First-principles data

## Li<sub>2</sub>TlSbO<sub>4</sub> (I-42m, #121)
MACE-MPA-0 (machine-learned potential) results
B<sub>0</sub>: 54 GPa

## Hf<sub>2</sub>TiSiC<sub>4</sub> (P3m1, #156)
PET-MAD-S 1.6 (machine-learned potential) results
B<sub>0</sub>: 159 GPa

## Cd<sub>3</sub>SnTe<sub>4</sub> (I-42m, #121)
PET-OMat-S (machine-learned potential) results
remark: doubtful: the cell is unstable against strain in DFT
B<sub>0</sub>: 32 GPa

## Ca4RuIrRh2N4 (Fmmm, No. 69)
PET-MAD-S 1.6 (machine-learned potential) results
B<sub>0</sub>: 114 GPa

## CsCdP (P6<sub>3</sub>/mmc, #194)
PBEsol results
B<sub>0</sub>: 32 GPa

## Ag2PbSiS2Se2 (C2, No. 5)
PBEsol results
B<sub>0</sub>: 43 GPa

## NbRh<sub>3</sub>Al<sub>2</sub> (P4/mmm, #123)
SevenNet-0 (machine-learned potential) results
B<sub>0</sub>: 227 GPa

## MoTaCN (P31m, #157)
PET-OMat-S (machine-learned potential) results
B<sub>0</sub>: 296 GPa